DFT results

an isolated pair of neutral C and Pd atoms, lowest electronic state found, relative to the separate atoms by scalar-relativistic PBE0 (remark: not checked against measurements) => energy relative to the separated atoms at R = 0.15 Å 9086.3 eV, energy relative to the separated atoms at R = 0.2 Å 5359.1 eV, energy relative to the separated atoms at R = 0.25 Å 3377.1 eV, energy relative to the separated atoms at R = 0.3 Å 2209.9 eV, energy relative to the separated atoms at R = 0.35 Å 1501.1 eV, energy relative to the separated atoms at R = 0.4 Å 1057.8 eV
neutral Mg atom interacting with a neutral Br atom in vacuum, lowest electronic state found, relative to the separate atoms by scalar-relativistic ωB97M-V (remark: not checked against measurements) => energy relative to the separated atoms at R = 2 Å -1.602 eV, energy relative to the separated atoms at R = 2.2 Å -2.437 eV
an isolated pair of neutral Ar and Ba atoms, lowest electronic state found, relative to the separate atoms by scalar-relativistic Hartree-Fock (remark: not checked against measurements) => energy relative to the separated atoms at R = 0.25 Å 10286.3 eV, energy relative to the separated atoms at R = 0.3 Å 6717.5 eV, energy relative to the separated atoms at R = 0.35 Å 4532.9 eV, energy relative to the separated atoms at R = 0.4 Å 3193.3 eV, energy relative to the separated atoms at R = 0.45 Å 2332.4 eV, energy relative to the separated atoms at R = 0.5 Å 1750.1 eV
neutral H atom interacting with a neutral Hg atom in vacuum, lowest electronic state found, relative to the separate atoms by scalar-relativistic Hartree-Fock (remark: not checked against measurements) => energy relative to the separated atoms at R = 0.07 Å 8613.2 eV, energy relative to the separated atoms at R = 0.1 Å 4899.4 eV, energy relative to the separated atoms at R = 0.125 Å 3343.6 eV, energy relative to the separated atoms at R = 0.15 Å 2383.3 eV, energy relative to the separated atoms at R = 0.2 Å 1323.6 eV, energy relative to the separated atoms at R = 0.25 Å 813.2 eV
neutral Zn atom interacting with a neutral Ba atom in vacuum, lowest electronic state found, relative to the separate atoms by scalar-relativistic ωB97M-V (remark: not checked against measurements) => energy relative to the separated atoms at R = 1.3 Å 52.35 eV, energy relative to the separated atoms at R = 1.4 Å 36.25 eV, energy relative to the separated atoms at R = 1.5 Å 25.42 eV, energy relative to the separated atoms at R = 1.6 Å 18.07 eV, energy relative to the separated atoms at R = 1.8 Å 9.599 eV, energy relative to the separated atoms at R = 2 Å 5.448 eV
an isolated pair of neutral Mg and W atoms, lowest electronic state found, relative to the separate atoms by scalar-relativistic ωB97M-V (remark: not checked against measurements) => energy relative to the separated atoms at R = 0.25 Å 8436.3 eV, energy relative to the separated atoms at R = 0.3 Å 5356.7 eV, energy relative to the separated atoms at R = 0.35 Å 3569.4 eV, energy relative to the separated atoms at R = 0.4 Å 2480.3 eV, energy relative to the separated atoms at R = 0.45 Å 1773.8 eV, energy relative to the separated atoms at R = 0.5 Å 1288.4 eV
neutral Cl atom interacting with a neutral K atom in vacuum, lowest electronic state found, relative to the separate atoms by scalar-relativistic CCSD(T) (remark: not checked against measurements) => energy relative to the separated atoms at R = 0.15 Å 11264.2 eV, energy relative to the separated atoms at R = 0.2 Å 6469.1 eV, energy relative to the separated atoms at R = 0.25 Å 4126.0 eV, energy relative to the separated atoms at R = 0.3 Å 2845.7 eV, energy relative to the separated atoms at R = 0.35 Å 1962.5 eV, energy relative to the separated atoms at R = 0.4 Å 1391.8 eV
neutral Cl atom interacting with a neutral Mn atom in vacuum, lowest electronic state found, relative to the separate atoms by scalar-relativistic LDA (remark: not checked against measurements) => energy relative to the separated atoms at R = 1.8 Å -3.262 eV, energy relative to the separated atoms at R = 2 Å -4.113 eV
neutral Ar atom interacting with a neutral W atom in vacuum, lowest electronic state found, relative to the separate atoms by scalar-relativistic Hartree-Fock (remark: not checked against measurements; lacks spin-orbit coupling, which matters here) => energy relative to the separated atoms at R = 1.6 Å 15.90 eV, energy relative to the separated atoms at R = 1.8 Å 8.064 eV, energy relative to the separated atoms at R = 2 Å 4.062 eV, energy relative to the separated atoms at R = 2.2 Å 2.169 eV, energy relative to the separated atoms at R = 2.4 Å 1.248 eV, energy relative to the separated atoms at R = 2.6 Å 0.766 eV
neutral Te atom interacting with a neutral Au atom in vacuum, lowest electronic state found, relative to the separate atoms by scalar-relativistic ωB97M-V (remark: not checked against measurements) => energy relative to the separated atoms at R = 1.5 Å 35.88 eV, energy relative to the separated atoms at R = 1.6 Å 22.13 eV, energy relative to the separated atoms at R = 1.8 Å 7.266 eV, energy relative to the separated atoms at R = 2 Å 0.990 eV, energy relative to the separated atoms at R = 2.2 Å -1.464 eV, energy relative to the separated atoms at R = 2.4 Å -2.205 eV
neutral Fe atom interacting with a neutral Re atom in vacuum, lowest electronic state found, relative to the separate atoms by scalar-relativistic PBE0 (remark: not checked against measurements) => energy relative to the separated atoms at R = 0.7 Å 696.5 eV, energy relative to the separated atoms at R = 0.8 Å 386.5 eV, energy relative to the separated atoms at R = 0.9 Å 221.1 eV
neutral Rb atom interacting with a neutral Pb atom in vacuum, lowest electronic state found, relative to the separate atoms by scalar-relativistic CCSD(T) (remark: not checked against measurements; lacks spin-orbit coupling, which matters here) => energy relative to the separated atoms at R = 1.1 Å 184.5 eV, energy relative to the separated atoms at R = 1.2 Å 124.5 eV, energy relative to the separated atoms at R = 1.3 Å 85.67 eV, energy relative to the separated atoms at R = 1.4 Å 59.73 eV, energy relative to the separated atoms at R = 1.5 Å 42.03 eV, energy relative to the separated atoms at R = 1.6 Å 29.77 eV
neutral Mg atom interacting with a neutral Rb atom in vacuum, lowest electronic state found, relative to the separate atoms by scalar-relativistic MP2 (remark: not checked against measurements) => energy relative to the separated atoms at R = 0.7 Å 321.2 eV, energy relative to the separated atoms at R = 0.8 Å 202.1 eV, energy relative to the separated atoms at R = 0.9 Å 135.4 eV, energy relative to the separated atoms at R = 1 Å 94.77 eV, energy relative to the separated atoms at R = 1.1 Å 67.67 eV, energy relative to the separated atoms at R = 1.2 Å 48.53 eV
an isolated pair of neutral As and Y atoms, lowest electronic state found, relative to the separate atoms by scalar-relativistic Hartree-Fock (remark: not checked against measurements) => energy relative to the separated atoms at R = 0.3 Å 8231.3 eV, energy relative to the separated atoms at R = 0.35 Å 5572.1 eV, energy relative to the separated atoms at R = 0.4 Å 3859.1 eV, energy relative to the separated atoms at R = 0.45 Å 2761.4 eV, energy relative to the separated atoms at R = 0.5 Å 2047.9 eV, energy relative to the separated atoms at R = 0.6 Å 1116.5 eV
neutral P atom interacting with a neutral Hf atom in vacuum, lowest electronic state found, relative to the separate atoms by scalar-relativistic ωB97M-V (remark: not checked against measurements) => energy relative to the separated atoms at R = 0.25 Å 10078.4 eV, energy relative to the separated atoms at R = 0.3 Å 6393.9 eV, energy relative to the separated atoms at R = 0.35 Å 4270.9 eV, energy relative to the separated atoms at R = 0.4 Å 2966.9 eV, energy relative to the separated atoms at R = 0.45 Å 2110.0 eV, energy relative to the separated atoms at R = 0.5 Å 1520.3 eV
an isolated pair of neutral P and Cu atoms, lowest electronic state found, relative to the separate atoms by scalar-relativistic CCSD(T) (remark: not checked against measurements) => energy relative to the separated atoms at R = 1.8 Å -1.120 eV, energy relative to the separated atoms at R = 2 Å -1.919 eV